- Ni₁₂Hf₂P₇ in P6̄, hexagonal: r2SCAN meta-GGA permittivity at 633 nm (ε1) 1.9, permittivity at 633 nm (ε2) 15
- Lu₃LaS₆ in P2₁/m, monoclinic: HSE06 hybrid DFT calculated least direct gap 1.78 eV, calculated band gap with spin-orbit coupling 1.77 eV